HfO2 (Pca21), C on O's site next to F on O's site, charge 0, spin 1/2, on the O site with 3 Hf at a mean 2.10 Å and the O site with 4 Hf at a mean 2.18 Å, about C1 symmetry, nucleus: O with 3 Hf at 2.01 to 2.17 Å, 2.82 Å from the atom with the most spin; HSE06 hybrid DFT (remark: this charge is never the stable one; the electron may be partly the host's own); PAW-sphere p spin population of the atom: 0.014 electrons
a-SiO2 at a surface coverage of 4.1 OH/nm², reaction O-H* + SiH3(NiPr2) → O-SiH2(NiPr2)* + H2 (first ligand exchange), 1.45 nm² cell; HSE06-D3(BJ)//r²SCAN+rVV10 with a CCSD(T) cluster correction (remark: r2SCAN+rVV10 missed its lab check on barriers; one patch of a glass that a learned potential made); intrinsic activation energy (adsorbed state to transition state): 1.81 eV
H-precovered AlN(0001), reaction InCH3(g) + H* → InH(CH3)* (insertion in a surface bond) at a surface Al atom, H on three top atoms in four, 1.00 nm² cell; HSE06-D3(BJ)//r²SCAN+rVV10 (remark: not checked against measurements); pre-reaction adsorption energy, negative when bound: -2.86 eV
N transfer from adsorbed HfNI3 to the Hf/N-terminated HfN(100) surface to give HfI3* and N*; rev-vdW-DF2 (remark: this method puts whole depositions too far uphill); reaction energy relative to isolated adsorbed species, without coadsorbate interactions: 2.85 eV
a-In-Zn-O (cation ratio In:Zn = 2:1), O atom (bonded to 1 In and 3 Zn at 1.96 to 2.12 Å) (the lower in coupling of 2 such), defect-free, quenched sample 7; r²SCAN with semicore states (remark: such values missed their lab check; a learned potential made the glass); ¹⁷O QCC (C_Q): -3.15 MHz
zinc-blende GaAs (F-43m), Ga on As's site next to Ga on As's site, charge 0, spin 1, about Cs symmetry, nucleus: Ga with 3 As at 2.44 to 2.52 Å and 1 Ga at 2.56 Å, 2.56 Å from the atom with the most spin, mean of 2 alike; HSE06 hybrid DFT (remark: the ground state is unsure; the isotropic part lacks core polarization); isotropic hyperfine parameter a(⁶⁹Ga): 21.0 MHz; b(⁶⁹Ga) (axial hf term, A∥ = a + 2b): 4.02 MHz
amorphous oxide with a metal composition of In:Ga:Zn = 3:2:1, Ga atom (bonded to 4 O; 3.68 Å from the defect) at an O vacancy holding one H (charge +1; as H on metal; the missing O was bonded to 1 In, 1 Ga and 2 Zn; nearest metals In at 2.0 Å, Zn at 2.1 Å, Zn at 2.3 Å, Ga at 2.5 Å and In at 3.6 Å); HSE06 on r²SCAN geometries (remark: such values missed their lab check; a learned potential made the glass; includes a lasting rearrangement of the glass); ⁷¹Ga C_Q: 4.5 MHz
isolated Sn adatom on W(110); transition-state theory on PBEsol with r²SCAN+rVV10's prefactor (remark: the same calculation in r2SCAN+rVV10 missed its lab check on barriers); adatom hop rate per path along the easy diffusion direction at 25 °C: 34000 s⁻¹; adatom hop rate per path along the easy diffusion direction at 100 °C: 1.2e+06 s⁻¹; adatom hop rate per path along the easy diffusion direction at 250 °C: 7.6e+07 s⁻¹; adatom hop rate per path along the easy diffusion direction at 400 °C: 7.5e+08 s⁻¹
a shorted capacitor of polar (Pca21) HfO2 (111) between Ru(0001) electrodes, 6 cation planes thick, hcp Ru strained to fit the film, abrupt single-domain model, polarization counted from cubic fluorite, with 1/2 O removed and 1/2 F added for each outermost cation at its top interface, polarized away from the top interface, at the interface that the polarization points toward; r²SCAN+rVV10 (remark: not checked against measurements); height of the first electrode layer above the film's outermost cations: 2.78 Å; out-of-plane buckling of the electrode's atomic layer adjacent to the film: 0.15 Å; net charge of the nearer electrode half by Bader partitioning, normalised to interface area: -0.86 e/nm²; average Bader charge of the film's outermost O atoms: -1.27 e; signed distance from the film's outermost cation plane to its outermost oxygen atom (outward positive): 0.78 Å
Ge(111), with one H on each top Ge atom, etch step (*Ge)2GeBr2 + HBr(g) → (*Ge)GeBr3 + *GeH (HBr breaking the Ge-Ge back bond; once the site has reacted with 1 HBr), 1.25 nm² cell; HSE06-D3(BJ)//r²SCAN+rVV10 with a ωB97M-V cluster correction (remark: not checked against measurements); initial-state adsorption energy Ead (negative for binding): -0.26 eV; relative energy of the product (separated reactants = 0): -0.12 eV
a-In-Zn-O (cation ratio In:Zn = 1:1), O atom (bonded to 3 In and 1 Zn at 2.05 to 2.22 Å), defect-free, quenched sample 6; r²SCAN with semicore states (remark: such values missed their lab check; a learned potential made the glass; the sign means little, as η is near 1); ¹⁷O QCC (C_Q): -3.03 MHz
MoSi2 (I4/mmm), F interstitial defect (F_i), another low site, F next to 1 Si and 2 Mo, 1.07 Å from the nearest ideal Si site; r²SCAN+rVV10 on rescaled r²SCAN geometries (remark: not checked against measurements); ZPE-uncorrected site energy measured from the r2SCAN-preferred fluorine site (coordination of 1 Si and 1 Mo): 0.10 eV